ordered AlSb0.75As0.25 (space group P-43m), point defect Nb(Al), an ordered alloy by HSE06 → shortest Nb–As bond length, q = +1 2.55 Å, off-center distance of the Nb dopant, charge state +1 0.13 Å, shortest Nb–As bond length, q = 0 2.58 Å, off-center distance of the Nb dopant, charge state 0 0.13 Å, shortest Nb–As bond length, q = -1 2.57 Å, off-center distance of the Nb dopant, charge state -1 0.40 Å